[HISS] m-hafnia, vacancy–W complex (V_O–W_Hf), on the 3-fold Hf-coordinated O site (mean O–Hf 2.08 Å), magnetic moment 2 μB in the +2 charge state and 1 μB in the +1 state, metastable configuration for charges +2 and +1 (remark: such values missed their lab check): classical (Franck-Condon) emission energy for radiative electron capture at charge +2 = 1.43 eV, optical ionization energy (vertical) for electron detrapping from charge +1 = 3.55 eV
[HISS] quartz (silica) in P3_221, vacancy–Mg complex (V_O–Mg_Si), net magnetization 1 μB (q = +1), 0 μB (q = 0): generalized coordinate change ΔQ, charge states +1/0 = 2.56 amu^½ Å, max. atomic displacement, +1/0 = 0.24 angstrom